{"formula": "[VO₃F]²⁻(aq)", "case": "four-coordinate tetrahedral, total spin 0", "xc": "ωB97M-V/SMD//B3LYP-D4 with no outer waters", "intrinsic atomic orbital partial charge on vanadium [e]": 1.39, "IAO atomic charge of the fluorine ligand [e]": -0.64, "⟨q_IAO(O_oxo)⟩ [e]": -0.92}